Simulation summary

A Nb substitutional (Nb(C)) in diamond (carbon) (charge -1, spin 1, about Td symmetry, nucleus: C with 4 C at 1.49 to 1.56 Å, 2.59 Å from the atom with the most spin, mean of 12 alike) was studied in PBEsol on HSE06 geometries, where its ¹³C Fermi contact term a equals 31.4 MHz, its dipolar ¹³C hyperfine coupling constant T (A∥ = a_iso + 2T) equals 1.11 MHz and its spin density integrated over the atom's Voronoi cell equals 0.026 electrons.
A Cu dopant on a Si site (Cu(Si)) in 3C-carborundum in F-43m (3C polytype, charge -2, spin 1/2, about C1 symmetry, nucleus: C with 4 Si at 1.87 to 1.91 Å, 4.76 Å from the atom with the most spin, the lower in isotropic coupling's size of 2 such) was studied in DD-PBE0 on HSE06 geometries, where its ¹³C Fermi contact term a equals 9.03 MHz, its dipolar ¹³C hyperfine coupling constant T (A∥ = a_iso + 2T) equals 1.72 MHz and its spin density integrated over the atom's Voronoi cell equals 0.016 electrons.
A C–Li defect pair (C(N)–Li(Al)) in wurtzite aluminium nitride in P63mc (charge 0, spin 1/2, about Cs symmetry, nucleus: C with 1 N at 1.55 Å and 4 Al at 1.90 to 2.27 Å, part of the defect and with the most spin) was studied in PBEsol on HSE06 geometries (remark: this charge is never the stable one), where its ¹³C Fermi contact term a equals 38.0 MHz, its dipolar ¹³C hyperfine coupling constant T (A∥ = a_iso + 2T) equals 48.4 MHz and its spin density integrated over the atom's Voronoi cell equals 0.520 electrons.